DFT results

We ran r²SCAN+rVV10 on the (001) surface of PaCl5 in C2/c (ending in Cl over Cl and PaCl) and found that its surface energy γ is 0.17 J/m2.
We ran DFT (r2SCAN) on the (201) face of CdPt2Ce2 in P4/mbm (outermost layer a half layer of Cd, subsurface Ce) and found that its surface energy γ is 1.13 J/m2.
When the (30-2) face of NbTaO5 in P2_1/c (outermost layer a half layer of O, subsurface a half layer of O and NbO) is calculated with DFT (r2SCAN), the surface energy γ is 0.60 J/m2.
We ran DFT (r2SCAN) on the (110) face of Hf3MgN4 in Pm-3m (outermost layer a half layer of Hf2N2, subsurface MgHfN2) and found that its surface energy γ is 2.40 J/m2.
When the (001) surface of Sr2CuFeO3S in P4/nmm (ending in O over Sr) is calculated with DFT (r2SCAN), the surface energy γ is 0.75 J/m2.
When the (100) surface of BaLaRh4 in F-43m (ending in half a plane of La over 2 Rh) is calculated with DFT (r2SCAN), the surface energy γ is 1.17 J/m2.
When the (201) face of La3SrTe4 in Cmmm (outermost layer La3SrTe4, subsurface La3SrTe4) is calculated with r²SCAN+rVV10, the surface energy γ is 0.55 J/m2.
When the (010) surface of Sc6Se2S in P21/c (ending in Sc over Sc and Se) is calculated with DFT (r2SCAN), the surface energy γ is 1.32 J/m2.
We ran DFT (r2SCAN) on the (110) surface of TaW3 in Fm-3m (ending in TaW3 over TaW3) and found that its surface energy γ is 3.38 J/m2.
We ran DFT (r2SCAN) on the (10-11) face of RhZnF6 in R-3 (outermost layer a half layer of Zn, subsurface F) and found that its surface energy γ is 0.55 J/m2.
When the (001) face of Pt2BaP in I4_1/amd (outermost layer a half layer of Pt, subsurface BaP) is calculated with r²SCAN+rVV10, the surface energy γ is 1.13 J/m2.
We ran DFT (r2SCAN) on the (10-10) face of Tl2Ba in P6_3/mmc (outermost layer a half layer of Ba, subsurface Tl) and found that its surface energy γ is 0.69 J/m2.